Simulation summary

Task: estimate the G0W0@ωB97X-D3(BJ)//ωB97X-D3(BJ) result for gaseous BF2(OH2) (name: aquadifluoroboron) (remark: not checked against measurements).
Answer: negative of the energy of occupied level 1 relative to vacuum, counted from the highest, degenerate levels grouped 8.1 eV, negative of the energy of occupied level 2 relative to vacuum, counted from the highest, degenerate levels grouped 14.7 eV, negative of the energy of occupied level 3 relative to vacuum, counted from the highest, degenerate levels grouped 14.8 eV, negative of the energy of occupied level 4 relative to vacuum, counted from the highest, degenerate levels grouped 15.0 eV, negative of the energy of occupied level 5 relative to vacuum, counted from the highest, degenerate levels grouped 15.2 eV and negative of the energy of occupied level 6 relative to vacuum, counted from the highest, degenerate levels grouped 15.8 eV

Task: estimate the G0W0@ωB97X-D3(BJ)//ωB97X-D3(BJ) result for gaseous BOI (name: iodooxoboron).
Answer: negative of the energy of occupied level 1 relative to vacuum, counted from the highest, degenerate levels grouped 11.3 eV, negative of the energy of occupied level 2 relative to vacuum, counted from the highest, degenerate levels grouped 13.5 eV, negative of the energy of occupied level 3 relative to vacuum, counted from the highest, degenerate levels grouped 14.4 eV and negative of the energy of occupied level 4 relative to vacuum, counted from the highest, degenerate levels grouped 15.6 eV

Task: estimate the G0W0@ωB97X-D3(BJ)//ωB97X-D3(BJ) result for gaseous CoCp(C2H4)2 (name: (cyclopentadienyl)bis(ethylene)cobalt) (remark: not checked against measurements).
Answer: negative of the energy of occupied level 1 relative to vacuum, counted from the highest, degenerate levels grouped 7.2 eV, negative of the energy of occupied level 2 relative to vacuum, counted from the highest, degenerate levels grouped 7.2 eV, negative of the energy of occupied level 3 relative to vacuum, counted from the highest, degenerate levels grouped 7.8 eV, negative of the energy of occupied level 4 relative to vacuum, counted from the highest, degenerate levels grouped 8.2 eV, negative of the energy of occupied level 5 relative to vacuum, counted from the highest, degenerate levels grouped 9.2 eV and negative of the energy of occupied level 6 relative to vacuum, counted from the highest, degenerate levels grouped 9.3 eV

Task: estimate the G0W0@ωB97X-D3(BJ)//ωB97X-D3(BJ) result for gaseous Si(NH2) (name: amidosilicon) (remark: not checked against measurements).
Answer: negative of the energy of occupied level 1 relative to vacuum, counted from the highest, degenerate levels grouped 7.0 eV, negative of the energy of occupied level 2 relative to vacuum, counted from the highest, degenerate levels grouped 10.5 eV, negative of the energy of occupied level 3 relative to vacuum, counted from the highest, degenerate levels grouped 11.1 eV, negative of the energy of occupied level 4 relative to vacuum, counted from the highest, degenerate levels grouped 11.3 eV, negative of the energy of occupied level 5 relative to vacuum, counted from the highest, degenerate levels grouped 17.0 eV and negative of the energy of occupied level 6 relative to vacuum, counted from the highest, degenerate levels grouped 17.3 eV

Q: What does G0W0@ωB97X-D3(BJ)//ωB97X-D3(BJ) give for gaseous IrCl2Br (name: bromodichloroiridium) (remark: not checked against measurements)?
A: The negative of the energy of occupied level 1 relative to vacuum, counted from the highest, degenerate levels grouped is 9.4 eV, the negative of the energy of occupied level 2 relative to vacuum, counted from the highest, degenerate levels grouped is 9.8 eV, the negative of the energy of occupied level 3 relative to vacuum, counted from the highest, degenerate levels grouped is 9.9 eV, the negative of the energy of occupied level 4 relative to vacuum, counted from the highest, degenerate levels grouped is 10.3 eV, the negative of the energy of occupied level 5 relative to vacuum, counted from the highest, degenerate levels grouped is 10.5 eV and the negative of the energy of occupied level 6 relative to vacuum, counted from the highest, degenerate levels grouped is 10.9 eV.

Q: What does G0W0@ωB97X-D3(BJ)//ωB97X-D3(BJ) give for gaseous ZnEt(CF3) (name: ethyl(trifluoromethyl)zinc)?
A: The negative of the energy of occupied level 1 relative to vacuum, counted from the highest, degenerate levels grouped is 10.1 eV.

Task: estimate the G0W0@ωB97X-D3(BJ)//ωB97X-D3(BJ) result for gaseous SeF2 (name: selenium difluoride).
Answer: negative of the energy of occupied level 1 relative to vacuum, counted from the highest, degenerate levels grouped 10.0 eV, negative of the energy of occupied level 2 relative to vacuum, counted from the highest, degenerate levels grouped 15.1 eV, negative of the energy of occupied level 3 relative to vacuum, counted from the highest, degenerate levels grouped 15.4 eV, negative of the energy of occupied level 4 relative to vacuum, counted from the highest, degenerate levels grouped 15.8 eV, negative of the energy of occupied level 5 relative to vacuum, counted from the highest, degenerate levels grouped 16.8 eV and negative of the energy of occupied level 6 relative to vacuum, counted from the highest, degenerate levels grouped 17.1 eV

Task: estimate the G0W0@ωB97X-D3(BJ)//ωB97X-D3(BJ) result for gaseous Cr(C6H6) (name: (benzene)chromium) (remark: not checked against measurements).
Answer: negative of the energy of occupied level 1 relative to vacuum, counted from the highest, degenerate levels grouped 5.4 eV, negative of the energy of occupied level 2 relative to vacuum, counted from the highest, degenerate levels grouped 6.5 eV, negative of the energy of occupied level 3 relative to vacuum, counted from the highest, degenerate levels grouped 6.6 eV, negative of the energy of occupied level 4 relative to vacuum, counted from the highest, degenerate levels grouped 10.1 eV, negative of the energy of occupied level 5 relative to vacuum, counted from the highest, degenerate levels grouped 10.4 eV and negative of the energy of occupied level 6 relative to vacuum, counted from the highest, degenerate levels grouped 13.0 eV